{"compound": "gallium(III) arsenide", "system": "nitrogen atom occupying an arsenic lattice site complexed with a silicon atom occupying a gallium lattice site, charge -1, Cs symmetry, local vibrational mode: the highest of 5, shared by the defect's Si and N", "method": "DFT (r2SCAN)", "harmonic ¹⁴N → ¹⁵N isotope shift for the defect N atom [cm-1]": -20.8, "²⁸Si→³⁰Si isotope shift of the harmonic frequency for the defect's Si atom [cm-1]": -6.7}
{"compound": "gallium(III) nitride", "system": "calcium atom occupying a gallium lattice site complexed with interstitial fluorine, charge -1, C1 symmetry, local vibrational mode: the highest of 9, mostly of atoms other than the defect's F", "method": "DFT (r2SCAN)", "isotopic shift in harmonic frequency on replacing ¹⁴N with ¹⁵N at a site 2.36 Å from the defect's F [cm-1]": -24.2}